Compound; Case; Functional; Remark; Shift of the vacuum level from the unmodified surface (against the potential deep in the slab) [eV]
hydroxylated α-Al2O3(0001), with 15.3 bridging OH per nm², after replacing 0.7 OH per nm² by Cl; 1.37 nm² cell; HSE06//r²SCAN+rVV10; -; 0.58
F-substituted, initially bare wurtzite ZnO(10-10) (6.0 O nm⁻² removed, 2 F added per O removed); 1.34 nm^2 surface supercell; rev-vdW-DF2//r²SCAN+rVV10; -; 1.25
HCl/β-Ga2O3(010) (reconstructed, initially bare, HCl coverage 15.3 nm⁻²); 1.37 nm^2 surface supercell; HSE06//r²SCAN+rVV10; a rebuilt layer, which a real surface needn't reach; -0.41
pristine monoclinic ZrO2(-111) slab after adding 5.3 HCl per nm² as adsorbate; 1.33 nm^2 surface supercell; r²SCAN+rVV10; a rebuilt layer, which a real surface needn't reach; 1.14
SiO2(101) (α-cristobalite, 4.9 single silanols per nm² as prepared) after adsorption of HCl to a coverage of 1.2 per nm²; 1.63 nm^2 surface supercell; HSE06//r²SCAN+rVV10; -; 0.28
hydroxylated rutile SnO2(110), with 4.7 terminal OH and 4.7 bridging OH per nm², after adsorbing 0.8 HCl per nm²; 1.29 nm^2 surface supercell; HSE06//r²SCAN+rVV10; sensitive to the slab's thickness; 0.03
Br-adsorbed Ge(100) (θ = 7.8 Br/nm², clean starting surface: p(2×2), buckled dimers); 1.28 nm^2 surface supercell; r²SCAN+rVV10; "a rebuilt layer, which a real surface needn't reach; this method missed its lab check on level shifts"; 1.10
AlN(10-10), with one OH on each top Al and one H on each top N, after adsorbing 6.5 HCl per nm²; 0.93 nm^2 surface supercell; rev-vdW-DF2//r²SCAN+rVV10; "a rebuilt layer, which a real surface needn't reach; the starting surface has a lower form"; 0.68
H-terminated Si(110) (one H per top Si atom) with 2.4 H per nm² replaced by Br; 1.25 nm^2 surface supercell; r²SCAN+rVV10; this method missed its lab check on level shifts; 0.46
initially clean anatase TiO2(101) after substitution of 7.8 O atoms per nm², each by 2 Cl; 1.16 nm^2 surface supercell; r²SCAN+rVV10; a rebuilt layer, which a real surface needn't reach; 1.42
initially bare β-Si3N4(10-10), after replacing 0.8 N per nm² by 3 F each; 1.32 nm² cell; RPBE//r²SCAN+rVV10; a rebuilt layer, which a real surface needn't reach; 0.19
Si0.5Ge0.5(100), with OH on each dimer's Si and H on its Ge, on alternate sides of the row, after replacing 1.6 OH per nm² by F; 1.23 nm^2 surface supercell; HSE06//r²SCAN+rVV10; "one random arrangement of the alloy; r2SCAN+rVV10 missed its lab check on level shifts"; 0.48